{"compound": "rhombohedral Ni3C", "system": "Re on the Ni site (Re_Ni), 1 in 24", "method": "LDA", "remark": "doubtful: it includes the strain energy of another functional's geometry", "substitution energy [eV]": 0.91}
{"compound": "Mg3Au2In", "space_group": "#26", "system": "Zn on the In site (Zn_In), 1 in 4", "method": "PET-OMat-S (machine-learned potential)", "substitution energy [eV]": 0.13}
{"compound": "cubic PdSe2", "system": "Lu on the Pd site (Lu_Pd), 1 in 8", "method": "r²SCAN+D3(BJ)-ATM+SOC", "remark": "doubtful: it includes the strain energy of another functional's geometry", "substitution energy [eV]": -2.69}
{"compound": "Ca2Pd3AuGa4", "space_group": "#21", "system": "Zn on the Ga site (Zn_Ga) (site 2 of 3), 1 in 12", "method": "PBEsol", "substitution energy [eV]": 0.36}
{"compound": "NaHf2VF11", "space_group": "#12", "system": "Br on the F site (Br_F) (site 1 of 5), 1 in 22", "method": "PBEsol", "substitution energy [eV]": 3.65}
{"compound": "W13Cr3", "space_group": "Amm2", "system": "Ti substituting for W (site 2 of 7), 1 in 26", "method": "PET-OMAD-S (machine-learned potential)", "substitution energy [eV]": -0.53}
{"compound": "Ba2PdO2F2", "space_group": "#139", "system": "Rb on the Ba site (Rb_Ba), 1 in 10", "method": "PET-MAD-S 1.6 (machine-learned potential)", "substitution energy [eV]": 4.01}
{"compound": "InAl5P3Sb3", "space_group": "P3m1", "system": "Pb substituting for In, 1 in 4", "method": "LDA", "remark": "doubtful: it includes the strain energy of another functional's geometry", "substitution energy [eV]": 0.71}
{"compound": "cubic perovskite CsSrF3", "system": "Ba on the Sr site (Ba_Sr), 1 in 8", "method": "r²SCAN+D3(BJ)", "substitution energy [eV]": 0.76}
{"compound": "LaAg2Al3", "space_group": "#191", "system": "Zr on the La site (Zr_La), 1 in 9", "method": "HSE06", "remark": "doubtful", "substitution energy [eV]": 2.01}
{"compound": "Mg2Si", "space_group": "P-62m", "system": "Al substituting for Si (site 2 of 2), 1 in 18", "method": "optB88-vdW", "remark": "doubtful: it includes the strain energy of another functional's geometry", "substitution energy [eV]": 0.55}
{"compound": "MgCdZn4O6", "space_group": "#6", "system": "In on the Mg site (In_Mg), 1 in 4", "method": "HSE06", "remark": "doubtful: it includes the strain energy of another functional's geometry", "substitution energy [eV]": 3.22}
{"compound": "Ta2NbWSe8", "space_group": "#25", "system": "P on the Se site (P_Se) (next to 1 Ta and 2 W), 1 in 16", "method": "r²SCAN-L", "remark": "doubtful: it includes the strain energy of another functional's geometry", "substitution energy [eV]": 1.17}
{"compound": "HfZr4Zn3", "space_group": "#123", "system": "vanadium on the Zr site (next to 4 Hf, 4 Zn and 4 Zr), 1 in 16", "method": "r2SCAN", "remark": "doubtful", "substitution energy [eV]": 0.57}
{"compound": "Ti2PtNiSi2", "space_group": "R3m", "system": "Nb substituting for Ti (10-fold site), 1 in 8", "method": "PBEsol", "substitution energy [eV]": 1.23}
{"compound": "chalcopyrite ZnGeP2", "system": "Ti on the Ge site (Ti_Ge), 1 in 8", "method": "r²SCAN+D3(BJ)-ATM", "substitution energy [eV]": -0.55}
{"compound": "Ga2AlN3", "space_group": "#157", "system": "In on the Ga site (In_Ga) (site 1 of 2), 1 in 12", "method": "SCAN+rVV10", "remark": "doubtful: it includes the strain energy of another functional's geometry", "substitution energy [eV]": 1.63}
{"compound": "IrCoGa2", "space_group": "P4/mmm", "system": "Cu substituting for Co, 1 in 8", "method": "PET-OMat-S (machine-learned potential)", "substitution energy [eV]": 0.70}
{"compound": "Sr3Ca2Sb3", "space_group": "#193", "system": "Sc on the Ca site (Sc_Ca), 1 in 8", "method": "HSE06", "remark": "doubtful: it includes the strain energy of another functional's geometry", "substitution energy [eV]": 1.17}
{"compound": "TiPdAu6", "space_group": "#12", "system": "Zn on the Pd site (Zn_Pd), 1 in 4", "method": "r²SCAN+D3(BJ)", "remark": "doubtful: it includes the strain energy of another functional's geometry", "substitution energy [eV]": -0.14}
{"compound": "MgLa2Ir3Ge4", "space_group": "#21", "system": "Pb on the Ge site (Pb_Ge) (site 1 of 3), 1 in 12", "method": "r²SCAN+SOC", "remark": "doubtful: it includes the strain energy of another functional's geometry", "substitution energy [eV]": 1.74}
{"compound": "Ca2GaAl2", "space_group": "#12", "system": "Li on the Ga site (Li_Ga), 1 in 6", "method": "PET-MAD-S 1.6 (machine-learned potential)", "substitution energy [eV]": 1.27}
{"compound": "MgCoCrS4", "space_group": "#74", "system": "vanadium on the Cr site, 1 in 4", "method": "r²SCAN+rVV10", "substitution energy [eV]": -0.13}
{"compound": "Ga2S2Te", "space_group": "#109", "system": "Sn on the Te site (Sn_Te), 1 in 6", "method": "PBEsol", "substitution energy [eV]": 1.63}